Relaxed structures from a DFT study of Mg substituting for Si at the coincidence interface of tetragonal WSi2(110) with Ti-terminated TiN(111)

They can include metastable forms and reference structures, such as a clean host or a free molecule. Learned potentials proposed many of the starting structures, and made any amorphous part.

A periodic cell (MgN27Si47Ti36W24), relaxed in r2SCAN with the first 30 atoms held:
135
Lattice="9.0291 0 0 4.4596 7.8509 0 1.1133 0.648 23.2139" pbc="T T T"
N 1.393 0.815 18.825
N 4.409 0.815 18.827
N 7.416 0.819 18.832
N 2.883 3.438 18.827
N 5.902 3.44 18.822
N 8.902 3.415 18.766
N 4.371 6.05 18.832
N 7.362 6.061 18.766
N 10.405 6.061 18.758
Ti 8.887 5.177 19.726
Ti 10.403 2.574 19.937
Ti 7.372 7.781 19.937
Ti 4.415 2.574 20.029
Ti 7.415 2.587 19.98
Ti 5.908 5.177 19.98
Ti 11.872 5.18 19.973
Ti 10.364 7.771 19.973
Ti 13.375 7.789 20.056
Si 8.938 2.495 22.19
Si 11.162 3.832 22.215
Si 6.611 3.853 22.22
Si 6.58 6.546 22.19
Si 11.195 6.52 22.194
Si 8.841 7.819 22.215
W 6.651 1.257 22.339
W 4.374 5.169 22.339
W 8.888 5.178 22.281
W 2.152 1.257 22.361
Si 4.374 2.55 22.499
Si 13.404 7.806 22.52
Si 6.664 1.26 1.335
W 8.911 2.568 1.336
Si 6.655 3.878 1.295
Si 11.16 3.875 1.336
Si 4.383 5.179 1.335
Si 8.889 5.178 1.29
W 6.63 6.487 1.336
Si 8.877 7.796 1.336
Si 2.137 1.248 1.393
W 4.414 2.574 1.367
W 11.129 6.482 1.369
Si 13.41 7.81 1.399
W 1.025 0.601 3.622
W 5.538 0.601 3.614
Si 3.286 1.917 3.63
Si 7.792 1.921 3.614
Si 5.517 3.215 3.627
Si 10.021 3.216 3.614
W 3.254 4.525 3.614
W 7.767 4.525 3.603
Si 5.515 5.834 3.614
Si 10.014 5.833 3.619
Si 7.742 7.131 3.614
Si 12.254 7.137 3.624
Si 2.146 1.253 5.881
Si 6.651 1.252 5.903
W 4.394 2.562 5.887
W 8.909 2.556 5.874
Si 6.641 3.87 5.873
Si 11.167 3.873 5.898
Si 4.371 5.17 5.903
Si 8.878 5.171 5.876
W 6.62 6.49 5.874
W 11.138 6.487 5.86
Si 8.879 7.803 5.898
Si 13.396 7.801 5.884
W 1.025 0.6 8.109
W 7.78 4.532 8.069
Si 10.021 5.837 8.116
Si 12.241 7.128 8.103
W 5.54 0.589 8.159
Si 3.263 1.903 8.201
Si 7.772 1.93 8.206
Si 5.486 3.197 8.21
Si 10.035 3.209 8.173
W 3.245 4.531 8.158
Si 5.514 5.81 8.206
Si 7.744 7.146 8.173
Si 8.856 5.159 10.209
Si 13.359 7.779 10.191
W 4.284 2.497 10.428
W 8.96 2.521 10.405
W 11.115 6.473 10.372
W 6.614 6.552 10.405
Si 2.087 1.219 10.515
Mg 6.616 3.855 10.496
Si 11.131 3.909 10.5
Si 8.893 7.753 10.499
Si 6.704 1.199 10.57
Si 4.35 5.242 10.569
Ti 8.879 5.173 12.684
Ti 13.41 7.81 12.671
Ti 7.429 2.532 12.805
Ti 10.464 2.566 12.761
Ti 5.867 5.217 12.805
Ti 11.911 5.18 12.798
Ti 7.396 7.838 12.76
Ti 10.382 7.806 12.798
Ti 4.43 2.584 12.989
N 8.934 1.687 13.918
N 7.39 4.306 13.895
N 10.409 4.306 13.902
N 5.876 6.942 13.918
N 8.881 6.931 13.902
N 11.901 6.932 13.914
N 2.908 1.697 13.976
N 5.932 1.682 13.975
N 4.389 4.335 13.974
Ti 1.411 0.826 15.117
Ti 7.42 0.812 15.135
Ti 8.911 3.452 15.075
Ti 10.384 6.049 15.082
Ti 4.366 6.057 15.136
Ti 7.399 6.05 15.074
Ti 4.413 0.804 15.161
Ti 2.874 3.448 15.161
Ti 5.923 3.453 15.168
N 8.893 5.181 16.332
N 4.404 2.568 16.406
N 7.418 2.551 16.371
N 10.413 2.552 16.369
N 5.878 5.197 16.371
N 11.913 5.198 16.371
N 7.358 7.801 16.369
N 10.4 7.798 16.371
N 13.394 7.801 16.372
Ti 8.922 1.697 17.606
Ti 7.375 4.297 17.575
Ti 10.424 4.303 17.57
Ti 5.877 6.926 17.607
Ti 8.886 6.946 17.57
Ti 11.884 6.921 17.619
Ti 2.907 1.697 17.652
Ti 5.904 1.692 17.664
Ti 4.384 4.304 17.663

A periodic cell (MgN27Si47Ti36W24), relaxed in r2SCAN with the first 30 atoms held:
135
Lattice="9.0291 0 0 4.4596 7.8509 0 1.1133 0.648 23.2139" pbc="T T T"
N 1.393 0.815 18.825
N 4.409 0.815 18.827
N 7.416 0.819 18.832
N 2.883 3.438 18.827
N 5.902 3.44 18.822
N 8.902 3.415 18.766
N 4.371 6.05 18.832
N 7.362 6.061 18.766
N 10.405 6.061 18.758
Ti 8.887 5.177 19.726
Ti 10.403 2.574 19.937
Ti 7.372 7.781 19.937
Ti 4.415 2.574 20.029
Ti 7.415 2.587 19.98
Ti 5.908 5.177 19.98
Ti 11.872 5.18 19.973
Ti 10.364 7.771 19.973
Ti 13.375 7.789 20.056
Si 8.938 2.495 22.19
Si 11.162 3.832 22.215
Si 6.611 3.853 22.22
Si 6.58 6.546 22.19
Si 11.195 6.52 22.194
Si 8.841 7.819 22.215
W 6.651 1.257 22.339
W 4.374 5.169 22.339
W 8.888 5.178 22.281
W 2.152 1.257 22.361
Si 4.374 2.55 22.499
Si 13.404 7.806 22.52
Si 6.671 1.262 1.335
W 8.918 2.57 1.338
Si 6.661 3.88 1.295
Si 11.166 3.877 1.338
Si 4.39 5.181 1.335
Si 8.895 5.18 1.291
W 6.637 6.489 1.338
Si 8.884 7.799 1.338
Si 2.143 1.25 1.392
W 4.421 2.576 1.367
W 11.134 6.484 1.369
Si 13.416 7.812 1.4
W 1.038 0.606 3.624
W 5.551 0.603 3.616
Si 3.299 1.922 3.632
Si 7.804 1.925 3.615
Si 5.53 3.22 3.629
Si 10.034 3.219 3.614
W 3.264 4.532 3.616
W 7.779 4.529 3.605
Si 5.527 5.838 3.615
Si 10.025 5.837 3.619
Si 7.754 7.136 3.614
Si 12.265 7.14 3.625
Si 2.167 1.264 5.894
Si 6.666 1.265 5.905
W 4.415 2.573 5.88
W 8.921 2.574 5.877
Si 6.661 3.88 5.884
Si 11.186 3.878 5.895
Si 4.39 5.175 5.905
Si 8.889 5.176 5.876
W 6.641 6.49 5.877
W 11.152 6.494 5.875
Si 8.894 7.815 5.895
Si 13.412 7.81 5.878
W 1.091 0.639 8.065
W 7.761 4.521 8.123
Si 10.037 5.846 8.12
Si 12.239 7.128 8.097
W 5.548 0.62 8.166
Si 3.292 1.921 8.209
Si 7.823 1.897 8.211
Si 5.53 3.223 8.204
Si 10.05 3.228 8.169
W 3.276 4.524 8.166
Si 5.509 5.872 8.21
Si 7.767 7.15 8.169
Si 8.916 5.194 10.223
Mg 13.372 7.788 10.233
W 4.399 2.565 10.441
W 8.921 2.659 10.4
W 6.715 6.45 10.4
W 11.067 6.445 10.376
Si 2.088 1.22 10.499
Si 6.689 1.198 10.522
Si 6.67 3.886 10.5
Si 11.159 3.905 10.508
Si 4.343 5.231 10.522
Si 8.903 7.78 10.508
Ti 7.38 2.562 12.741
Ti 10.431 2.554 12.747
Ti 5.87 5.156 12.74
Ti 8.871 5.165 12.712
Ti 7.371 7.812 12.747
Ti 11.904 5.17 12.787
Ti 10.372 7.802 12.787
Ti 13.39 7.796 12.802
Ti 4.396 2.562 13.001
N 8.911 1.693 13.912
N 7.376 4.296 13.899
N 10.403 4.298 13.898
N 5.871 6.916 13.912
N 8.873 6.927 13.898
N 11.883 6.92 13.918
N 2.881 1.679 13.969
N 5.917 1.679 13.965
N 4.38 4.32 13.965
Ti 1.405 0.821 15.128
Ti 7.405 0.818 15.137
Ti 8.9 3.431 15.072
Ti 4.365 6.039 15.138
Ti 7.378 6.048 15.071
Ti 10.385 6.047 15.084
Ti 4.398 0.786 15.158
Ti 2.854 3.441 15.158
Ti 5.916 3.446 15.158
N 8.885 5.175 16.327
N 7.41 2.548 16.369
N 10.404 2.546 16.369
N 4.396 2.562 16.402
N 5.872 5.19 16.369
N 11.907 5.191 16.371
N 7.35 7.793 16.369
N 10.391 7.795 16.371
N 13.385 7.794 16.372
Ti 2.903 1.694 17.649
Ti 8.919 1.695 17.61
Ti 7.371 4.294 17.569
Ti 10.421 4.301 17.568
Ti 5.875 6.923 17.61
Ti 8.882 6.943 17.569
Ti 11.88 6.918 17.62
Ti 5.901 1.69 17.661
Ti 4.38 4.302 17.661

A slab (MgN27Si47Ti36W24, net moment 6 μB), relaxed in r2SCAN with the first 30 atoms held:
135
Lattice="9.0291 0 0 4.4596 7.8509 0 0 0 33.88" pbc="T T F"
N 1.391 0.818 12.52
N 4.408 0.818 12.522
N 7.414 0.821 12.527
N 2.881 3.44 12.522
N 5.901 3.442 12.517
N 8.901 3.417 12.461
N 4.369 6.053 12.527
N 7.361 6.063 12.461
N 10.404 6.063 12.454
Ti 8.886 5.18 13.422
Ti 10.402 2.576 13.632
Ti 7.371 7.783 13.632
Ti 4.413 2.576 13.725
Ti 7.414 2.59 13.675
Ti 5.907 5.179 13.675
Ti 11.871 5.183 13.668
Ti 10.363 7.774 13.668
Ti 13.374 7.792 13.751
Si 8.937 2.497 15.885
Si 11.16 3.834 15.91
Si 6.61 3.855 15.916
Si 6.579 6.549 15.885
Si 11.193 6.523 15.89
Si 8.839 7.822 15.91
W 6.65 1.259 16.034
W 4.373 5.172 16.034
W 8.887 5.18 15.976
W 2.151 1.26 16.056
Si 4.372 2.553 16.194
Si 13.402 7.808 16.215
Ti 4.403 2.57 6.504
Ti 7.402 2.569 6.502
Ti 10.422 2.563 6.503
Ti 5.883 5.179 6.503
Ti 8.899 5.187 6.504
Ti 11.905 5.185 6.503
Ti 7.37 7.808 6.503
Ti 10.382 7.802 6.503
Ti 13.394 7.803 6.501
N 2.9 1.696 7.611
N 5.909 1.693 7.611
N 8.916 1.693 7.607
N 4.384 4.313 7.612
N 7.395 4.312 7.606
N 10.406 4.309 7.604
N 5.869 6.928 7.608
N 8.88 6.931 7.604
N 11.895 6.931 7.609
Ti 1.398 0.821 8.82
Ti 4.408 0.823 8.82
Ti 7.418 0.823 8.826
Ti 2.886 3.438 8.82
Ti 5.894 3.438 8.82
Ti 8.904 3.436 8.802
Ti 4.372 6.055 8.826
Ti 7.379 6.057 8.802
Ti 10.393 6.057 8.802
N 8.891 5.183 10.043
N 4.398 2.567 10.084
N 7.403 2.555 10.063
N 10.416 2.555 10.064
N 5.872 5.187 10.064
N 11.913 5.187 10.065
N 7.36 7.807 10.064
N 10.388 7.808 10.065
N 13.386 7.799 10.071
Ti 2.906 1.699 11.334
Ti 5.899 1.695 11.347
Ti 8.918 1.697 11.312
Ti 4.381 4.303 11.348
Ti 7.372 4.299 11.268
Ti 10.421 4.304 11.27
Ti 5.874 6.928 11.312
Ti 8.883 6.947 11.27
Ti 11.88 6.923 11.316
Si 5.532 0.597 18.248
Si 7.78 1.913 18.247
W 10.026 3.219 18.248
Si 3.244 4.526 18.247
Si 7.77 4.53 18.208
Si 5.5 5.832 18.246
Si 10.005 5.831 18.204
W 7.745 7.14 18.248
Si 1.034 0.61 18.314
Si 3.252 1.901 18.305
W 5.529 3.226 18.279
W 12.244 7.134 18.282
W 2.142 1.254 20.542
W 6.655 1.254 20.528
Si 4.4 2.568 20.547
Si 8.906 2.571 20.528
Si 6.639 3.871 20.542
Si 11.141 3.871 20.523
W 4.372 5.179 20.526
W 8.886 5.18 20.522
Si 6.633 6.489 20.528
Si 11.131 6.488 20.545
Si 8.865 7.788 20.525
Si 13.371 7.791 20.547
Si 1.02 0.601 22.81
Si 5.536 0.601 22.819
Si 3.271 1.908 22.821
Si 7.769 1.903 22.823
W 5.515 3.218 22.79
W 10.029 3.217 22.783
Si 3.249 4.527 22.796
Si 7.768 4.529 22.802
Si 5.493 5.832 22.797
Si 10.008 5.836 22.812
W 7.749 7.146 22.791
W 12.256 7.141 22.79
W 2.142 1.264 25.038
W 6.676 1.266 25.032
W 4.369 5.178 25.003
W 8.895 5.175 25.036
Si 4.414 2.548 25.14
Si 8.902 2.562 25.082
Si 6.631 3.871 25.095
Si 11.151 3.871 25.071
Si 6.632 6.495 25.062
Si 11.131 6.515 25.139
Si 13.377 7.79 25.096
Si 8.877 7.802 25.162
W 10.015 3.209 27.201
W 7.673 7.101 27.229
Si 1.028 0.642 27.34
W 5.496 3.318 27.259
Si 3.232 4.516 27.327
Si 7.804 4.513 27.339
Si 5.483 5.827 27.269
W 12.336 7.077 27.259
Si 3.221 1.881 27.404
Si 7.698 1.86 27.393
Si 9.964 5.809 27.403
Mg 5.522 0.594 28.098

A slab (MgN27Si47Ti36W24, net moment 3.8 μB), relaxed in r2SCAN with the first 30 atoms held:
135
Lattice="9.0291 0 0 4.4596 7.8509 0 0 0 33.88" pbc="T T F"
N 1.391 0.818 12.52
N 4.408 0.818 12.522
N 7.414 0.821 12.527
N 2.881 3.44 12.522
N 5.901 3.442 12.517
N 8.901 3.417 12.461
N 4.369 6.053 12.527
N 7.361 6.063 12.461
N 10.404 6.063 12.454
Ti 8.886 5.18 13.422
Ti 10.402 2.576 13.632
Ti 7.371 7.783 13.632
Ti 4.413 2.576 13.725
Ti 7.414 2.59 13.675
Ti 5.907 5.179 13.675
Ti 11.871 5.183 13.668
Ti 10.363 7.774 13.668
Ti 13.374 7.792 13.751
Si 8.937 2.497 15.885
Si 11.16 3.834 15.91
Si 6.61 3.855 15.916
Si 6.579 6.549 15.885
Si 11.193 6.523 15.89
Si 8.839 7.822 15.91
W 6.65 1.259 16.034
W 4.373 5.172 16.034
W 8.887 5.18 15.976
W 2.151 1.26 16.056
Si 4.372 2.553 16.194
Si 13.402 7.808 16.215
Mg 4.439 0.86 4.242
Ti 4.4 2.567 6.542
Ti 7.389 2.557 6.479
Ti 10.438 2.559 6.481
Ti 5.885 5.18 6.49
Ti 8.896 5.202 6.482
Ti 11.905 5.18 6.49
Ti 7.377 7.809 6.536
Ti 10.38 7.808 6.538
Ti 13.39 7.807 6.488
N 2.893 1.698 7.623
N 5.914 1.698 7.625
N 8.918 1.698 7.591
N 4.385 4.322 7.61
N 7.399 4.308 7.589
N 10.401 4.308 7.588
N 5.862 6.926 7.604
N 8.882 6.924 7.617
N 11.902 6.925 7.607
Ti 1.394 0.824 8.821
Ti 4.408 0.822 8.845
Ti 7.421 0.825 8.827
Ti 2.881 3.441 8.821
Ti 5.898 3.441 8.822
Ti 8.904 3.435 8.786
Ti 4.372 6.056 8.818
Ti 7.379 6.052 8.802
Ti 10.393 6.052 8.803
N 8.891 5.181 10.039
N 4.398 2.571 10.088
N 7.405 2.556 10.059
N 10.414 2.556 10.059
N 5.871 5.186 10.063
N 11.912 5.188 10.064
N 7.356 7.805 10.066
N 10.391 7.806 10.068
N 13.387 7.8 10.071
Ti 2.906 1.7 11.336
Ti 5.899 1.695 11.35
Ti 8.918 1.698 11.308
Ti 4.38 4.303 11.346
Ti 7.374 4.298 11.265
Ti 10.419 4.303 11.266
Ti 5.875 6.928 11.309
Ti 8.883 6.946 11.271
Ti 11.88 6.923 11.314
Si 5.531 0.597 18.247
Si 7.78 1.913 18.245
W 10.027 3.22 18.249
Si 3.245 4.527 18.247
Si 7.77 4.53 18.208
Si 5.5 5.832 18.247
Si 10.005 5.831 18.203
W 7.744 7.139 18.248
Si 1.034 0.61 18.314
Si 3.252 1.901 18.305
W 5.529 3.226 18.279
W 12.244 7.134 18.282
W 2.142 1.252 20.542
W 6.655 1.254 20.526
Si 4.4 2.568 20.546
Si 8.907 2.572 20.526
Si 6.639 3.871 20.542
Si 11.143 3.873 20.523
W 4.372 5.18 20.529
W 8.885 5.181 20.523
Si 6.631 6.488 20.529
Si 11.132 6.488 20.544
Si 8.863 7.787 20.524
Si 13.371 7.791 20.547
Si 1.018 0.6 22.81
Si 5.536 0.602 22.802
Si 3.269 1.91 22.818
Si 7.771 1.904 22.815
W 5.511 3.225 22.791
W 10.032 3.219 22.779
Si 3.253 4.529 22.803
Si 7.767 4.529 22.802
Si 5.493 5.832 22.811
Si 10.008 5.834 22.809
W 7.748 7.146 22.8
W 12.26 7.134 22.791
W 2.137 1.26 25.034
W 6.681 1.269 24.997
W 4.374 5.181 25.046
W 8.888 5.173 25.032
Si 4.412 2.534 25.126
Si 8.898 2.559 25.069
Si 6.63 3.866 25.101
Si 11.159 3.875 25.069
Si 6.635 6.497 25.105
Si 11.118 6.521 25.125
Si 8.883 7.806 25.129
Si 13.372 7.792 25.102
W 5.495 3.217 27.248
W 10.01 3.207 27.175
W 12.249 7.126 27.248
W 7.758 7.151 27.237
Si 3.228 4.515 27.35
Si 5.474 5.821 27.344
Si 1.032 0.643 27.354
Si 3.197 1.924 27.385
Si 7.729 1.879 27.352
Si 7.806 4.517 27.353
Si 9.989 5.767 27.385

A slab (MgN27Si47Ti36W24, net moment 3.8 μB), relaxed in r2SCAN with the first 30 atoms held:
135
Lattice="9.0291 0 0 4.4596 7.8509 0 0 0 33.88" pbc="T T F"
N 1.391 0.818 12.52
N 4.408 0.818 12.522
N 7.414 0.821 12.527
N 2.881 3.44 12.522
N 5.901 3.442 12.517
N 8.901 3.417 12.461
N 4.369 6.053 12.527
N 7.361 6.063 12.461
N 10.404 6.063 12.454
Ti 8.886 5.18 13.422
Ti 10.402 2.576 13.632
Ti 7.371 7.783 13.632
Ti 4.413 2.576 13.725
Ti 7.414 2.59 13.675
Ti 5.907 5.179 13.675
Ti 11.871 5.183 13.668
Ti 10.363 7.774 13.668
Ti 13.374 7.792 13.751
Si 8.937 2.497 15.885
Si 11.16 3.834 15.91
Si 6.61 3.855 15.916
Si 6.579 6.549 15.885
Si 11.193 6.523 15.89
Si 8.839 7.822 15.91
W 6.65 1.259 16.034
W 4.373 5.172 16.034
W 8.887 5.18 15.976
W 2.151 1.26 16.056
Si 4.372 2.553 16.194
Si 13.402 7.808 16.215
Mg 5.864 1.692 4.241
Ti 7.397 2.561 6.541
Ti 10.422 2.578 6.489
Ti 5.883 5.16 6.483
Ti 8.904 5.179 6.49
Ti 11.9 5.177 6.488
Ti 7.393 7.818 6.484
Ti 10.383 7.816 6.545
Ti 13.371 7.813 6.481
Ti 4.407 2.565 6.55
N 2.889 1.694 7.607
N 5.91 1.695 7.648
N 8.927 1.692 7.603
N 4.381 4.322 7.609
N 7.398 4.319 7.601
N 10.407 4.311 7.601
N 5.869 6.93 7.577
N 8.876 6.922 7.6
N 11.9 6.922 7.605
Ti 1.398 0.82 8.806
Ti 4.406 0.82 8.836
Ti 7.421 0.821 8.842
Ti 2.881 3.442 8.82
Ti 5.895 3.442 8.836
Ti 8.909 3.438 8.802
Ti 4.373 6.056 8.812
Ti 7.377 6.058 8.789
Ti 10.393 6.051 8.802
N 8.89 5.184 10.04
N 4.397 2.569 10.089
N 7.405 2.556 10.068
N 10.417 2.553 10.06
N 5.872 5.192 10.062
N 11.914 5.189 10.061
N 7.355 7.804 10.062
N 10.388 7.806 10.069
N 13.391 7.797 10.07
Ti 2.905 1.7 11.332
Ti 8.919 1.697 11.309
Ti 4.38 4.304 11.346
Ti 7.373 4.3 11.266
Ti 10.421 4.304 11.268
Ti 5.874 6.928 11.306
Ti 8.883 6.946 11.267
Ti 11.881 6.922 11.314
Ti 5.899 1.695 11.353
Si 5.531 0.597 18.247
Si 7.78 1.913 18.245
W 10.027 3.22 18.249
Si 3.245 4.527 18.247
Si 7.77 4.53 18.208
Si 5.5 5.832 18.247
Si 10.005 5.831 18.203
W 7.744 7.139 18.248
Si 1.034 0.61 18.314
Si 3.252 1.901 18.305
W 5.529 3.226 18.279
W 12.244 7.134 18.282
W 2.142 1.252 20.542
W 6.655 1.254 20.526
Si 4.4 2.568 20.546
Si 8.907 2.572 20.526
Si 6.639 3.871 20.542
Si 11.143 3.873 20.523
W 4.372 5.18 20.529
W 8.885 5.181 20.523
Si 6.631 6.488 20.529
Si 11.132 6.488 20.544
Si 8.863 7.787 20.524
Si 13.371 7.791 20.547
Si 1.018 0.6 22.81
Si 5.536 0.602 22.802
Si 3.269 1.91 22.818
Si 7.771 1.904 22.815
W 5.511 3.225 22.791
W 10.032 3.219 22.778
Si 3.253 4.529 22.803
Si 7.767 4.529 22.801
Si 5.493 5.832 22.811
Si 10.008 5.834 22.809
W 7.748 7.146 22.8
W 12.26 7.134 22.791
W 2.138 1.26 25.034
W 6.681 1.269 24.997
W 4.374 5.181 25.046
W 8.889 5.173 25.032
Si 4.412 2.534 25.126
Si 8.898 2.559 25.069
Si 6.63 3.866 25.101
Si 11.159 3.875 25.069
Si 6.636 6.497 25.105
Si 11.118 6.521 25.125
Si 8.883 7.806 25.129
Si 13.372 7.792 25.102
W 5.495 3.218 27.248
W 10.01 3.207 27.176
W 12.249 7.126 27.248
W 7.758 7.151 27.237
Si 3.229 4.515 27.35
Si 5.474 5.821 27.344
Si 1.032 0.643 27.354
Si 3.197 1.924 27.385
Si 7.729 1.879 27.352
Si 7.807 4.517 27.353
Si 9.989 5.767 27.384
